Simulation summary

Calculations on a Ga atom (bonded to 4 O; 2.66 Å from the defect) at an O vacancy holding two H (charge 0; as two H on metals; the missing O was bonded to 2 In and 1 Zn; nearest metals In at 2.0 Å, In at 2.1 Å, Zn at 2.2 Å, Ga at 2.9 Å and Zn at 3.3 Å) in amorphous InGaZnO4 (cooled at 3 K/ps) with r2SCAN (remark: such values missed their lab check; a learned potential made the glass) yield a quadrupole coupling C_Q of ⁷¹Ga of 20.9 MHz and a field-gradient asymmetry η of 0.14.